Formula; Space group; System; Functional; Remark; Result; measured
Eu₂ZnB₆O₁₂; #148; -; PBE+U; -; formation energy -2.88 eV per atom; -
cubic Cs₃AlF₆; #225; under uniaxial strain of +2% in the [111] direction; GGA-PBEsol; -; "energy relative to the unstrained cell 0.187 meV/atom; uniaxial stress, positive in tension 0.072 GPa"; -
MgGeN₂; #156; -; RPBE; -; "shear modulus (Hill average) 61.64 GPa; Young's modulus (Hill average) 156.0 GPa; elastic constant C11 199.0 GPa; elastic constant C12 79.54 GPa; elastic constant C13 49.34 GPa; elastic constant C33 243.5 GPa"; -
Hf₃SnSe₂S₆; -; 2D sheet, +1.5% in-plane biaxial strain; GGA-PBE; -; work function 6.39 eV; -
Fe₅Rh₄Ni; #83; -; GGA-PBE; -; volume 13.2 Å³ per atom; -
LiAuI4; P21/c; +1.5% biaxial strain in the (001) plane; PBE+D3(BJ); doubtful; hole mass (harmonic mean over directions) 1.051 m_e; -
Pb₂HfSnO₆; #25; -; GGA-PBE; -; volume 14.4 Å³ per atom; -
β-tridymite SiO₂; -; (0001) plane strained biaxially by -2.4%; GGA-PBEsol; doubtful; hole mass (harmonic mean over directions) 1.384 m_e; -
ordered In₀.₅Al₀.₅Sb; #156; -; PET-OMAD-S (machine-learned potential); -; "shear modulus (Hill average) 22.09 GPa; Young's modulus (Hill average) 57.14 GPa; elastic constant C11 75.37 GPa; elastic constant C12 33.24 GPa; elastic constant C13 26.91 GPa; elastic constant C33 90.24 GPa"; -
MnPt; #221; -; r²SCAN; not the ground state; net magnetic moment 2.29 μB per atom; -
TaPtTe₄; #10; under 6 GPa pressure; rVV10; -; computed band gap 0.00 eV; -
BaZrGe2O7; Imma; -; SevenNet-l3i5+D3(BJ) (machine-learned potential); -; formation energy -2.30 eV per atom; -
MgSnN₂; #156; lattice fixed to that of MgGeN₂; PET-OMat-S (machine-learned potential); -; bulk modulus 217 GPa; -
In₆SbBi; #187; -; GGA-PBEsol; doubtful; density of states within about 0.2 eV of the Fermi level 0.558 states/eV per atom; -
Sn₅MgO₆; #99; under 4 GPa pressure; r2SCAN+D3(BJ); -; "lattice constant a 3.784 Å; lattice constant c 13.12 Å; density 6.311 g/cm³; mean distance to the nearest neighbour 2.137 Å; shortest distance from Mg to its first shell of neighbours 1.945 Å; longest distance from Mg to its first shell of neighbours 1.945 Å"; -
Mo2SeTe3; P3m1; -; LDA; -; computed smallest direct gap 0.846 eV; -
Ti₂IrPtSi₄; #6; under uniaxial strain of +0.5% in the [010] direction; GGA-PBE; -; "lattice constant a 4.670 Å; lattice constant b 3.869 Å; lattice constant c 6.494 Å; density 8.429 g/cm³; mean distance to the nearest neighbour 2.409 Å; shortest distance from Ti to its first shell of neighbours 2.383 Å"; -
vacancy-ordered double perovskite Rb₂TeCl₆; -; -3.6% biaxial strain in (001), no Poisson relaxation; GGA-PBE; -; "hole mass (harmonic mean over directions) 1.784 m_e; energy relative to the unstrained cell 7.978 meV/atom; mean in-plane stress, positive in tension -1.072 GPa"; -
rutile TiO₂; -; under 12 GPa pressure; TASK; doubtful; mean electron effective mass 0.87 electron masses; TiO2 (anatase, I41/amd) at ambient pressure: electron mass 1 m_e (smallest effective mass, slightly oxygen-deficient)
ordered AlP₀.₂₅As₀.₇₅; #8; (001) plane strained biaxially by -1.5%; GGA-PBEsol; -; mean electron effective mass 0.34 electron masses; -
CoCu₃; #12; -; PET-OMat-S (machine-learned potential); without LO-TO splitting; highest zone-center phonon frequency 267 cm⁻¹; -
GeSe; -; 2D sheet, +3% in-plane biaxial strain; GGA-PBE; -; lowest optical phonon at the zone centre (negative if imaginary) 67.41 cm⁻¹; -
Ga2PSb; R-3m; -; LDA; without LO-TO splitting; highest zone-center phonon frequency 189 cm⁻¹; -
Co₃PdB₂; #42; under uniaxial strain of -3% in the [001] direction; GGA-PBEsol; -; net magnetic moment 0.46 μB per atom; -
anti-Ruddlesden-Popper Sr₄Sb₂O; #139; -; GGA-PBE; -; computed smallest direct gap 1.107 eV; -
HfSSe; #12; +3.6% [010]/[100] shear strain; PBE+D3(BJ); -; computed smallest direct gap 0.366 eV; -
InTe; -; sheet; PBE0@PBE; -; ionization potential 6.11 eV; -
ZrTi₂N₃; #71; under uniaxial strain of -2% in the [010] direction; GGA-PBE; -; "density of states within about 0.2 eV of the Fermi level 0.417 states/eV per atom; energy relative to the unstrained cell 6.875 meV/atom; uniaxial stress, positive in tension -10.36 GPa"; -
NbSbI; #187; -; optB88-vdW; -; density of states within about 0.2 eV of the Fermi level 0.618 states/eV per atom; -
In₂AlN₂As; #156; -; PBE+D4; without LO-TO splitting; highest zone-center phonon frequency 581 cm⁻¹; -
HfTa₂NbO₈; #44; -; r²SCAN; -; longest distance from Nb to its first shell of neighbours 2.172 Å; -
Ba₂AgSb; #225; (110) plane strained biaxially by -1%; PBE+D3(BJ); -; lowest optical phonon at the zone centre (negative if imaginary) 59.98 cm⁻¹; -